Ca substituting for La in La2Zn17 [R-3m] (1 in 4) was studied in r²SCAN, where its N(E) within ~0.4 eV of EF equals 0.264 states/eV per atom.